Simulation summary

- MoSi2-type PdTi2, +1.5% uniaxial strain along [001]: r2SCAN calculated band gap 0.00 eV
- HfTiC (hafnium titanium carbide) (R3m, #160): r2SCAN density of states within about 0.4 eV of the Fermi energy 0.435 states/eV per atom